| Crystal | Space group | System | measured | Method | Remark | Result |
|---|---|---|---|---|---|---|
| BaGe<sub>3</sub>Se<sub>2</sub>Te<sub>2</sub> | Pm, monoclinic | - | - | evGW0@r2SCAN | - | computed VBM–CBM gap 0.5 eV |
| Ti3VC2N2 | C2/m | (010) surface, 4.5 Å film | - | r2SCAN+D3(BJ) | - | γ<sub>surf</sub> 3.7 J m⁻² |
| ScNiC2 | P4/nmm | (100) surface, 6.7 Å film | - | r²SCAN | - | γ<sub>surf</sub> 2.2 J m⁻² |
| NbW4Mo | Amm2 | - | - | PET-OMat-S (machine-learned potential) | - | atomic volume 16 Å³ per atom |
| AgBa<sub>2</sub>In<sub>4</sub>Zn<sub>3</sub> | C222, orthorhombic | Ga<sub>In</sub> center (site 2 of 3), substituted fraction x = 1/12 | - | PBEsol | - | DOS within ~0.4 eV of E<sub>F</sub> 0.528 states/eV per atom |
| Al<sub>2</sub>Ga<sub>2</sub>NP<sub>3</sub> | P1, triclinic | V<sub>P</sub> (q = 0) center (site 2 of 3), 32 atoms per supercell | - | MS-PBEl | doubtful: the moment doesn't fit the electron count, so bands are partly filled on this k-mesh | computed max. energy gap near E<sub>F</sub> 0.774 eV; computed gap between the highest occupied and lowest unoccupied levels 0.000 eV |
| AuCu<sub>4</sub> | Immm, orthorhombic | Au<sub>Cu</sub> (q = 0) center (next to 1 Au and 11 Cu), 35 atoms per supercell | - | optB88-vdW | - | DOS within ~0.4 eV of E<sub>F</sub> 0.289 states/eV per atom |
| CuAl2-type FeGe<sub>2</sub> | - | Cr<sub>Ge</sub> center, substituted fraction x = 1/16 | - | PBEsol | doubtful | net magnetic moment of the simulation cell (spin only) 11.11 μB |
| Mg<sub>2</sub>Pd<sub>4</sub>Sn<sub>3</sub> | - | (001)-oriented slab, approximately 9 Å in thickness, {0001}-oriented with respect to the parent hexagonal axes | - | HSE12s | - | DOS within ~0.2 eV of E<sub>F</sub> 0.585 states/eV per atom |
| (11-20) Ga<sub>4</sub>InP<sub>5</sub> surface | R3m, rhombohedral | thickness t = 7.8 Å | - | PBEsol | - | computed VBM–CBM gap 1.2 eV |
| SiV<sub>6</sub>W | Pm-3, cubic | Va<sub>V</sub> (q = 0) center, 32 atoms per supercell | - | PBEsol | - | DOS within ~0.4 eV of E<sub>F</sub> 1.015 states/eV per atom |
| Mg2NbN3 | C2/c | - | - | MS1 | - | directionally averaged hole effective mass (harmonic mean) 0.638 m_e |
| AuCo<sub>2</sub>Zr<sub>3</sub> | P4/mmm, tetragonal | V<sub>Zr</sub> (q = 0) center (13-fold site), 24-atom supercell, referenced to the pure elements | - | PBEsol | - | formation energy 2.2 eV |
| Pd<sub>7</sub>Ru | Fm-3m, cubic | - | - | HISS | - | DOS within ~0.4 eV of E<sub>F</sub> 0.913 states/eV per atom |
| (010) Al<sub>4</sub>Ca<sub>2</sub>CuPd surface | Amm2, orthorhombic | thickness t = 10.4 Å | - | HISS | - | DOS within ~0.2 eV of E<sub>F</sub> 0.384 states/eV per atom |
| Sr2Pd6BSi | C2/m | neutral H interstitial, 30-atom cell | - | r²SCAN | - | DOS within ~0.4 eV of E<sub>F</sub> 0.374 states/eV per atom |
| K3WO3F3 | R3 | - | K3WO3F3 (phase not stated): band gap = 4.3 eV (single crystal, inter-band transition energy) | PBEsol | - | computed max. energy gap near E<sub>F</sub> 4.598 eV; computed gap between the highest occupied and lowest unoccupied levels 4.598 eV |
| (010) Al<sub>2</sub>MoTi surface | Imm2, orthorhombic | thickness t = 12.6 Å | - | HSEsol | - | WF 4.3 eV |
| ZrIr2Si | Cmcm | (001) surface, 13.8 Å film | - | HSE06 | - | DOS within ~0.2 eV of E<sub>F</sub> 0.497 states/eV per atom |
| Al<sub>5</sub>As<sub>3</sub>GaP<sub>3</sub> | Pmm2, orthorhombic | P<sub>Al</sub> (q = 0) center (site 5 of 5), 24 atoms per supercell | - | r²SCAN | - | computed max. energy gap near E<sub>F</sub> 0.688 eV; computed gap between the highest occupied and lowest unoccupied levels 0.000 eV |
| Cu<sub>2</sub>Hf<sub>2</sub>Pd | P4/mbm, tetragonal | - | - | SevenNet-0 (machine-learned potential) | - | enthalpy of formation -0.3 eV/atom |
| Cd<sub>4</sub>GeO<sub>8</sub>Sn | F-43m, cubic | - | - | HSE06 | - | computed max. energy gap near E<sub>F</sub> 2.026 eV; computed gap between the highest occupied and lowest unoccupied levels 2.026 eV |
| RbFeSe2 | C2/c | neutral Rb vacancy, 32-atom cell, from the pure elements | - | HSE06 | doubtful: it includes the strain energy of another functional's geometry | formation energy 3.6 eV |
| Mg<sub>11</sub>PtSr | P-1, triclinic | - | - | LDA | - | DOS within ~0.4 eV of E<sub>F</sub> 0.498 states/eV per atom |
| AuIr<sub>2</sub>Ti<sub>2</sub> | P4/mbm, tetragonal | Pd<sub>Ir</sub> center, substituted fraction x = 1/12 | - | LDA | - | DOS within ~0.4 eV of E<sub>F</sub> 0.645 states/eV per atom |
| HfO<sub>8</sub>Sn<sub>3</sub> | P2, monoclinic | H<sub>i</sub> (q = 0) center, 24-atom supercell, referenced to the pure elements | - | N12 | doubtful: it includes the strain energy of another functional's geometry | formation energy 1.1 eV |
| Hf2ZnIn | P4/mmm | (110) surface, 6.4 Å film | - | MS-PBEl | - | computed VBM–CBM gap 0.0 eV |
| (11-20) Al<sub>4</sub>Cu<sub>3</sub> surface | R3m, rhombohedral | thickness t = 4.1 Å | - | PBEsol | doubtful: the cells may differ in a second way, such as a distortion that only some of them made, so their differences needn't come from the stated change | γ<sub>surf</sub> 1.3 J m⁻² |
| CoMn<sub>2</sub>Ni | C2/m, monoclinic | - | - | r²SCAN | - | computed VBM–CBM gap 0.0 eV |
| AlCdLa<sub>3</sub>S<sub>7</sub> | P6<sub>3</sub>, hexagonal | V<sub>S</sub> (q = 0) center (site 1 of 3), 24-atom supercell, referenced to the pure elements | - | r²SCAN | - | formation energy 4.4 eV |
| AlGeLa | P-6m2, hexagonal | - | - | rev-vdW-DF2 | - | DOS within ~0.4 eV of E<sub>F</sub> 0.265 states/eV per atom |
| B3Si | Imma | O substituting for B (site 2 of 4), 1 in 48 | - | SevenNet-0 (machine-learned potential) | - | substitutional energy 0.1 eV |